Computed values

Crystal & Space group & Method & Remark & Result \\
\hline
K2AgRhBr6 & P-3m1 & r2SCAN+rVV10 & - & magnetic moment per atom 0.0 μB/atom \\
tetragonal Zn$_{2}$SiS$_{4}$ & No. 82 & r2SCANh & - & theoretical band gap 3.9 eV \\
Dy3GaO6 & Cmc21 & r2SCAN0 & 4f levels left out & theoretical band gap 6.5 eV \\
cubic CaCu$_{4}$In & No. 216 & r2SCAN & - & theoretical density 7.31 g/cm³; E$_{hull}$ (compound itself excluded from the hull) 20 meV/atom; density of states at the Fermi energy 0.45 per eV per atom \\